DFT-PBEsol run on Cs2Ca2SbBi [P4mm, no. 99] finished: lowest q = 0 optical phonon frequency ν_opt (minus sign if imaginary) = 41.05 1/cm, mean electronic dielectric constant ε_∞ = 6.726, direction-averaged n(0) = 2.593
PET-MAD-S 1.6 (machine-learned potential) run on Rb2Ag2SeTe [P-6m2, no. 187], -2% biaxial strain in the (10-10) plane finished: lowest q = 0 optical phonon frequency ν_opt (minus sign if imaginary) = 41.13 1/cm